Calculated properties

LDA predicts that MoRh (space group P4/mmm, No. 123) has an average volume per atom of 14.0 Å^3/atom.
MACE-MPA-0 (machine-learned potential) predicts that MoV6 (space group R-3, No. 148) has a heat of formation of -0.04 eV per atom.
PBEsol predicts that Cu2GaInO2Se2 (space group Fmm2, No. 42) has a heat of formation of -0.65 eV per atom.
HSE06 predicts that Li2O3Ti (space group Cmmm, No. 65) (remark: without LO-TO splitting) has a maximum zone-center phonon frequency (no LO-TO splitting) of 678 cm^-1.